Within LAK on r2SCAN geometries, a Zn atom (bonded to 4 O; 3.87 Å from the defect) at an O vacancy holding two H (charge +2; as one H on metal and a hydroxyl; the missing O was bonded to 1 Ga and 3 Zn; nearest metals Ga at 1.7 Å, Zn at 2.0 Å, Zn at 2.1 Å, Zn at 2.4 Å and Ga at 3.3 Å) in In-Ga-Zn oxide (amorphous, 1:3:6 metal atomic ratio) (remark: such values missed their lab check; a learned potential made the glass; includes a lasting rearrangement of the glass) is found to have a nuclear quadrupole coupling constant C_Q of ⁶⁷Zn of -26.1 MHz.

the gas-phase reaction CH3CH(CH3)CHC(CH3)CH3 → Hdmpd + H2 (Hdmpd: 2,4-dimethyl-1,3-pentadiene) was studied in optB88-vdW//PBE0-D3(BJ) (remark: not checked against measurements), where its ΔrH(298 K) equals 97.8 kJ mol⁻¹.

SiFN(CH3)2* -> SiN(CH3)2* + F* on RhSi(011) with the MnP structure, Si-terminated, in the b < a < c setting was studied in r2SCAN+rVV10//rev-vdW-DF2 (remark: the same calculation in rev-vdW-DF2 missed its lab check), where its Ea from the adsorbed reactant equals 0.97 eV.

Within ωB97M-V/SMD//B3LYP-D4, the aqueous oxidation of the Si-Si bond of SiH2(OH)-SiH2PH2 (a cluster model of phosphorus-doped silicon) by HO2⁻ (3 additional explicit water molecules, 1 M etchant, stepwise oxidation) (remark: this method missed its lab check; the change with temperature is unreliable) is found to have a ΔG‡(80 °C, largest rise from reactants or any earlier minimum) of 34.1 kJ mol⁻¹ and a decadic logarithm of the Eyring–Polanyi rate per bond in s⁻¹ at 80 °C with etchant at 1 mol dm⁻³ of 7.8.

Within r²SCAN, the Σ3 (11 11 -7)/(-1 -1 17)[1-10] asymmetric tilt grain boundary in fcc Cu (remark: this method missed its lab check) is found to have a γGB of 0.644 J m-2 and an area-normalized excess volume of 0.15 Å.

A Rh-on-Zr substitution (RhZr) in baddeleyite (O2Zr) (spin state with total moment 1 μB for defect charge -4 and 0 μB for defect charge -5, metastable form of the defect at charge -4) was studied in DD-r2SCAN (remark: one charge is never the lowest (negative U); it has rearranged away from the named sites; a lower electronic state was found; one vibration describes it poorly; the host also self-traps holes; such barriers missed their lab check, and real ones can be far lower), where its Eb (Marcus), hole capture, q = -5 equals 2.14 eV.

Within r2SCAN+rVV10, the reaction Hf(NMe2)4 → Hf(NMe2)3* + NMe2* (Hf(NMe2)4 = tetrakis(dimethylamido)hafnium) at a full inhibitor layer of trimethoxy(propyl)silane (bound by Si(nPr)(OMe)3 → SiC6H15O3* + ½ H2; 1.8 per nm²) on bare Pt(111) (1.67 nm² cell) (remark: not checked against measurements; an unconfirmed saddle) is found to have a ΔETS (vs. separated reactants) of 0.00 eV, an activation barrier from the adsorbed state of 0.96 eV and a change in transition-state energy due to the inhibitor (inhibited − uninhibited, most favorable site on each) of 3.38 eV.

Zn_Ta in Al3Ta(110) (Al-terminated, site depth 1.3 Å) (Zn moves off-site on relaxation) was studied in rev-vdW-DF2 (remark: this method missed its lab check on pure metals), where its energy to replace one tantalum atom with zinc using the elemental solids as reservoirs equals 1.29 eV and its seg. energy (ref. like site at depth 4.0 Å, negative favors this site) equals -0.49 eV.

Within CCSD(T)//ωB97X-D3(BJ), the gas-phase dissociative ionization e⁻ + MoO2Cl → MoOCl⁺ + O + 2 e⁻ (remark: not checked against measurements; some of this molecule's thresholds have a large triples correction) is found to have a thermochemical threshold Eth(0 K) of 14.67 eV.

An In atom (bonded to 6 O; 2.71 Å from the defect) at interstitial H (charge +1; as a hydroxyl; nearest metals Zn at 2.4 Å, Zn at 2.4 Å, In at 2.7 Å, In at 2.7 Å and In at 2.7 Å) in a-InGaZnO4 (low density, 5.24 g/cc) was studied in r²SCAN (remark: such values missed their lab check, which had only other elements; a learned potential made the glass), where its C_Q(¹¹⁵In) equals -109 MHz and its asymmetry parameter of the nuclear quadrupole interaction equals 0.77.

a peroxide O-O dimer (self-trapped holes, defect charge +2) in amorphous In-Ga-O (2:1 In:Ga) (on atoms at most a few Å from an O site at the VB maximum, starting bond distances to Ga/In/In = 1.94/2.14/2.14 Å) was studied in DD-PBE0 (remark: a learned potential made the glass; not checked against measurements, and a related check on crystals missed; one site in one model), where its transition level ε(2+/0) measured down from the CBM equals 1.57 eV and its transition level ε(2+/0) measured from the VBM equals 1.64 eV.

Within r2SCAN + a Boltzmann size-effect model, 9R Li in No. 166 (monocrystalline with (11-20) top facet, current flow in the plane of that facet and normal to [1-100], zero surface specularity) is found to have a thin-film resistivity at 295 K and 5 nm thickness of 20.0 μΩ-cm, a thin-film resistivity at 295 K and 10 nm thickness of 14.4 μΩ-cm and a thin-film resistivity at 295 K and 20 nm thickness of 11.5 μΩ-cm.

Tricarbonyl(trimethylenemethane)ruthenium adsorbed on a full inhibitor layer of acetic acid (bound by AcOH → C2H3O2* + ½ H2; 7.6 per nm²), less one molecule per cell, on bare Ru(0001) slab (1.57 nm² supercell, gas pressure 10 Pa) was studied in transition-state theory on optB88-vdW//r2SCAN+rVV10 (remark: not checked against measurements; the inhibitors move aside, over an unknown barrier; with estimated vibrations), where its log10 of the equilibrium fractional coverage by the intact molecule at 250 °C, ignoring reactions equals -8.8.

the reaction cyclo[C(CH2CH3)CH2CH2CH2CH2]* → cyclo[C(CH2CH3)CH2CH2CH2CH]* + H* on Ni-terminated δ-Ni2Si(100) (axes b < a < c) was studied in r2SCAN+rVV10//rev-vdW-DF2 (remark: the same calculation in rev-vdW-DF2 missed its lab check), where its Ea from the adsorbed reactant equals 0.01 eV.

near-interfacial V_O in an amorphous Al2O3/In3GaZn2O8 bilayer, both layers amorphous (2.6 Å into the amorphous In3GaZn2O8 from interface 1, total charge +2, reaction: among the atoms of H in the O vacancy + H on a nearby anion, a step that breaks In-H, Zn-H and O-H and forms In-H and O-H) was studied in r2SCAN + transition-state theory with a kT/h prefactor (remark: one path at one site in one model; a more direct path may be much lower; not checked against measurements), where its lg(kf/s⁻¹), ZPE-corrected, at 125 °C equals -7.9, its lg(kf/s⁻¹), ZPE-corrected, at 400 °C equals 0.9, its log10(k_reverse [s⁻¹]) at 125 °C, incl. ZPE equals -7.9 and its log10(k_reverse [s⁻¹]) at 400 °C, incl. ZPE equals 0.8.

Within r2SCAN-D4//ωB97X-D3(BJ), the post-reaction complex in the gas-phase reaction of HF with Si(OCH3)(OSiH3)3 to give CH3OH and SiF(OSiH3)3 (singlet; second reactant: a molecular model of a methoxy group; surface modeled: silica) (remark: not checked against measurements) is found to have an enthalpy change from the free reactants at 298 K of -67.7 kJ mol⁻¹.

the aqueous oxidation of the Si-Si bond of SiH2(OH)-SiH2OH (a cluster model of silicon) by HO2⁻ (3 further explicit waters, etchant at 1 mol/L, multistep oxidation) was studied in ωB97M-V/SMD//B3LYP-D4 (remark: this method missed its lab check), where its ΔG of the reactant complex vs. separated reactants (25 °C) equals -15.8 kJ mol⁻¹, its ΔG of TS1 for Si-O bond formation at 25 °C with respect to the separate reactants equals 6.2 kJ mol⁻¹, its Gibbs energy of the addition intermediate at 25 °C measured from the isolated reactants equals -10.5 kJ mol⁻¹, its Gibbs free energy change from the separate reactants to transition state 2 (Si–O bond formation, Si–Si and O–O bond rupture, H transfer) at 25 °C equals 16.5 kJ mol⁻¹ and its relative Gibbs energy of the post-reaction complex (25 °C, separated reactants as zero) equals -591.5 kJ mol⁻¹.

the gas-phase reaction Hf(nPr)(NMe2)3 → Hf(NMe2)3 + nPr was studied in r2SCAN-D4//PBE0-D3(BJ) (remark: not checked against measurements), where its bond dissociation enthalpy (BDE) at 298 K equals 286.4 kJ mol⁻¹.

Within r²SCAN, cubic Ge in No. 227 (isotropic in-plane tensile strain, (111) orientation, out-of-plane lattice spacing optimized) (remark: not checked against measurements) is found to have a theoretical strength σth under biaxial loading (first maximum of true stress vs. strain) of 12.7 GPa, a nominal equibiaxial strain at the stress maximum of 18 % and an ideal strength normalized by the biaxial modulus of 0.072.

A Cu-on-Si substitution (CuSi) in 4H-CSi (4H polytype, charge +1, spin 1, on the hexagonal site of Si, about C1 symmetry, nucleus: C with 3 Si at 1.88 to 1.90 Å and 1 Cu at 2.02 Å, 3.27 Å from the atom with the most spin) was studied in HSE, where its smallest-magnitude principal value of the ¹³C hyperfine tensor equals -0.69 MHz, its A(¹³C) principal value (second largest in magnitude) equals 4.11 MHz, its ¹³C hyperfine principal value Azz (largest in magnitude) equals 11.4 MHz and its core spin-polarisation contribution to the ¹³C Fermi contact term equals -3.31 MHz.

the reaction Mo((CH3)3CN)2(N(CH3)2)2(NH2)* + H* → Mo((CH3)3CN)2(N(CH3)2)(NH2)* + HN(CH3)2* on Mo/N-terminated β-Mo2N(001) was studied in rev-vdW-DF2 (remark: this method missed its lab check), where its transition-state energy relative to the separately adsorbed reactants equals 1.23 eV.

tetragonal (P42/nmc) ZrO2 with Al on 6.25% of the cation sites and F on 3.12% of the anion sites (stress-free, one quasi-random Zr30Al2O62F2 cell) was studied in r2SCAN+rVV10 (remark: this method missed its lab check), where its energy relative to the polar orthorhombic Pca2_1 phase equals 1.7 meV per formula unit.

MnP-type GePt (r2SCAN-relaxed structure, b < a < c) was studied in r2SCAN with spin–orbit coupling + Boltzmann transport with a constant relaxation time (remark: the same calculation in r2SCAN missed its lab check on Hall coefficients for a constant mean free path; the mean Hall coefficient's sign depends on the scattering that is assumed), where its initial slope dρ_H/dB of the ordinary Hall resistivity for B ∥ a at 295 K (negative if electron-like) equals 1.95 ×10⁻¹⁰ m³/C, its weak-field ordinary Hall coefficient at 295 K with the magnetic field along the b axis equals -2.84 ×10⁻¹⁰ m³/C, its ordinary weak-field Hall coefficient at 295 K with the field along the c axis (negative for electron-like carriers) equals 3.81 ×10⁻¹⁰ m³/C and its directional mean of the ordinary Hall coefficient for ωcτ ≪ 1 at 295 K (RH < 0 for electrons) equals 0.974 ×10⁻¹⁰ m³/C.

Within LC-ωPBE, a Si dangling bond (backed by two Si and one O) near the interface of SiO2 on Si(001) under 1.5% biaxial tension (0.7 Å into the Si from interface 2, total charge 0, reaction: Si• + H2 → Si-H + H) (remark: one path at one site in one model; the released atom ends up bonded, not free; the same calculation in HSE06 missed its lab check) is found to have a forward activation energy of 0.81 eV.

Within HISS, the Ta interstitial (Ta_i) in Si (spin state with total moment 1 μB for defect charge 0 and 0 μB for defect charge -1) (remark: such values missed their lab check) is found to have an Eem for electron capture at q = 0 (vertical, if radiative) of 0.07 eV, a vertical photoionisation energy for electron release from charge state -1 of 0.24 eV, a vertical emission energy for radiative hole capture at charge state -1 of 1.18 eV and a Franck-Condon photoionization energy for hole release from charge 0 of 1.34 eV.

Bi-doped InP (F-43m, 6.1×10²⁰ cm⁻³, 3.12% of P sites substituted) (periodically repeated neutral impurity, at the pure host's r2SCAN+rVV10 lattice constants, SOC not included) was studied in r²SCAN (remark: not checked against measurements), where its rms electron–defect scattering matrix element of the dopant multiplied by supercell volume Ω, for q = 0.93 Å⁻¹ at 0.90 eV from the conduction band edge equals 60 eV Å³.

the gas-phase insertion SiH2Cl2 + SiH2 → SiH2ClSiH2Cl was studied in transition-state theory with Eckart tunneling on CCSD(T)//ωB97X-D3(BJ) (remark: the same calculation in ωB97M-V missed its lab check on rates; overstated, as the saddle lies below the reactants; may be far slower at low pressure), where its log10 of the bimolecular rate constant in cm³/(molecule·s) at 100 °C (high-pressure limit) equals -11.2, its log10 of the bimolecular rate constant in cm³/(molecule·s) at 200 °C (high-pressure limit) equals -11.7, its log10 of the bimolecular rate constant in cm³/(molecule·s) at 300 °C (high-pressure limit) equals -12.0 and its log10 of the bimolecular rate constant in cm³/(molecule·s) at 400 °C (high-pressure limit) equals -12.2.

an S monovacancy near the interface of h-BN-capped monolayer MoS2 (1.5 Å into the 2D MoS2 monolayer from interface 2, 3 Mo nearest neighbours) was studied in r2SCAN+rVV10 (remark: one site in one model; includes a wider rearrangement of the stack; not converged with the cell's size; a broken-symmetry spin state; the same calculation in HSE06 missed its lab check), where its Hubbard U of the defect level, U_eff, with q = -1 as the middle charge state equals 0.69 eV.

Within PBEsol on HSE06 geometries, the vacancy–H complex (V_Al–H_i) in corundum (Al2O3) (charge -1, spin 1/2, about C1 symmetry, nucleus: Al with 6 O at 1.75 to 2.08 Å, 1.94 Å from the atom with the most spin) is found to have a ²⁷Al CQ of -4.79 MHz and a net unpaired spin inside the atomic Voronoi polyhedron of -0.004 electrons.

Within PBEsol on r2SCAN+rVV10 geometries, (Zn, Ta) co-doped SrTiO3 perovskite (1 Zn and 2 Ta on Ti sites per 8 f.u.) (most stable configuration found, fully relaxed, P1 symmetry, pseudocubic a ≤ b ≤ c) (remark: not checked against measurements; its symmetry isn't settled) is found to have an average tantalum Born charge along a of 7.96 e, an average Born effective charge of Ta along the b axis of 7.95 e, a Born effective charge along c averaged over all Ta ions of 7.06 e, an average zinc Born charge along a of 2.88 e, an average Born effective charge of Zn along the b axis of 2.88 e and a Born effective charge along c averaged over all Zn ions of 2.76 e.

O vacancy in the vicinity of the a-InGaZnO4/a-SiO2 interface (model no. 2) (2.3 Å into the amorphous InGaZnO4 from interface 1, total charge 0, reaction: the O vacancy + H2 → 2 H on its cations) was studied in r²SCAN (remark: one path at one site in one model; only H's modes are counted; not checked against measurements), where its vibrational zero-point term in the forward activation barrier for ¹H equals -0.077 eV, its forward-barrier shift from zero-point motion with deuterium equals -0.055 eV, its zero-point energy correction to the reverse barrier for hydrogen equals -0.053 eV, its ZPE(transition state) − ZPE(final state) for deuterium equals -0.037 eV, its zero-point energy correction to the reaction energy, with hydrogen equals -0.025 eV and its zero-point energy correction to the reaction energy, with deuterium equals -0.018 eV.

Within rev-vdW-DF2//r2SCAN+rVV10, the etch step (*Ge)2GeH2 + H(g) → (*Ge)GeH3 + *Ge• (H• breaking the Ge-Ge back bond; once the site has reacted with 1 H2) on H-terminated Si0.5Ge0.5(100)-(2×1) surface with one H per dimer atom (lateral cell area of 1.22 nm²) (remark: not checked against measurements; one random arrangement of the alloy) is found to have a reaction energy referenced to the separated reactants of -1.22 eV.